{"compound": "interstitial sulfur just below the Si/Ti-terminated (0001) surface of Ti5Si3", "system": "2.1 S atoms/nm², most stable site up to 2.15 Å deep", "method": "rev-vdW-DF2", "remark": "this method missed its lab check on pure metals", "absorption energy (S taken from gaseous H2S minus H2, negative if exothermic) [eV]": -3.05, "energy relative to S on the surface [eV]": 0.13}
{"compound": "interstitial carbon just below the Si/Ti-terminated (210) surface of TiSi", "system": "axes b < c < a, 1.0 C atoms/nm², most stable site 2.15 to 4.3 Å deep", "method": "r2SCAN+rVV10 on rescaled rev-vdW-DF2 geometries", "remark": "the same calculation in rev-vdW-DF2 missed its lab check on pure metals", "absorption energy (C taken from gaseous CH4 minus 2 H2, negative if exothermic) [eV]": 2.52, "energy relative to C on the surface [eV]": 0.06}
{"compound": "subsurface Si (interstitial) at stepped Mo(321)", "system": "1.8 Si atoms/nm², most stable site 2.15 to 4.3 Å deep", "method": "r2SCAN+rVV10 on rescaled rev-vdW-DF2 geometries", "remark": "the same calculation in rev-vdW-DF2 missed its lab check on pure metals; metastable, as a structure with a displaced host atom lies over 1 eV lower", "absorption energy (Si taken from solid Si, negative if exothermic) [eV]": 5.46, "energy relative to Si on the surface [eV]": 7.13}
{"compound": "interstitial nitrogen impurity just beneath the (100) face of tungsten", "system": "1.2 N atoms/nm², most stable site up to 2.15 Å deep", "method": "r2SCAN+rVV10 on rescaled rev-vdW-DF2 geometries", "remark": "the same calculation in rev-vdW-DF2 missed its lab check on pure metals", "absorption energy (N taken from gaseous NH3 minus 3/2 H2, negative if exothermic) [eV]": 1.40, "energy relative to N on the surface [eV]": 2.57}
{"compound": "sub-surface interstitial hydrogen below tetragonal MoSi2(110) with Mo/Si termination", "system": "1.9 H atoms/nm², most stable site 2.15 to 4.3 Å deep", "method": "r2SCAN+rVV10 on rescaled rev-vdW-DF2 geometries", "remark": "the same calculation in rev-vdW-DF2 missed its lab check on pure metals", "absorption energy (H taken from gaseous ½ H2, negative if exothermic) [eV]": 1.02, "energy relative to H on the surface [eV]": 1.32}
{"compound": "interstitial phosphorus impurity just beneath the (111) face of rhodium", "system": "1.8 P atoms/nm², most stable site 2.15 to 4.3 Å deep", "method": "r2SCAN+rVV10 on rescaled rev-vdW-DF2 geometries", "remark": "the same calculation in rev-vdW-DF2 missed its lab check on pure metals; the slab may have a lower magnetic state", "absorption energy (P taken from gaseous PH3 minus 3/2 H2, negative if exothermic) [eV]": 0.73, "energy relative to P on the surface [eV]": 3.06}